Simulation summary

crystal & case & method & remark & quadrupole coupling C_Q of ¹⁷O [MHz] & field-gradient asymmetry η \\
\hline
low-density amorphous InGaZnO4 (4.75 g/cm³) & O atom (bonded to 2 In and 1 Zn at 1.89 to 2.11 Å), pristine structure from quench run 8 & r²SCAN & such values missed their lab check; a learned potential made the glass & 4.43 & 0.04 \\